Computed values

Crystal, Symmetry, System, Functional, Remark, E_vac − E_VBM [eV], experiment
PbCd3S4, Cm, "(010) surface, 4.2 Å film", HISS+SOC, -, 6.46, -
SnPtO₄(110) surface, No. 109, 6.9 Å thick film, LDA, -, 6.92, -
rock-salt potassium bromide(001) surface, No. 225, 13.1 Å thick film, HSE06, -, 6.81, KBr (Fm-3m): ionisation energy = 8.37 eV (photoelectric threshold)
PbTe2, Pnnm, "(010) surface, 11.8 Å film", PBEsol, -, 4.19, -
Ni2SeS3, -, sheet, LDA, -, 5.31, -
strontium metavanadate(110) surface, No. 12, 13.4 Å thick film, LDA, -, 6.78, -
MgLa2HfO6, R-3, "(11-20) surface, 8.6 Å film", vdW-DF-C09, -, 5.66, -
InHBr(001) surface, No. 12, 4.5 Å thick film, HSE06, -, 5.96, -
RbAuC₂(110) surface, No. 123, 12.6 Å thick film, r2SCAN, -, 4.78, -
Mg₂Zn₂Se₃Te(010) surface, No. 8, 10.4 Å thick film, r2SCAN, -, 6.04, -
TlZnCl₃(001) surface, No. 12, 14.6 Å thick film, HSE12, doubtful: the cell may not be fully relaxed, 8.06, -
SrSn₂Te₃(010) surface, No. 71, 9.6 Å thick film, LDA, -, 4.45, -
CuTeSeCl, No. 14, "atomically thin sheet, 3-layer stack", LDA, -, 5.47, -
AgBiSF2, Cmcm, "(100) surface, 5.7 Å film", r2SCAN, -, 6.49, -
GaAlAsSb(010) surface, No. 25, 14.6 Å thick film, r2SCAN, -, 4.91, -
Al₂BP₂As(100) surface, No. 119, 3.6 Å thick film, optB86b-vdW, -, 5.23, -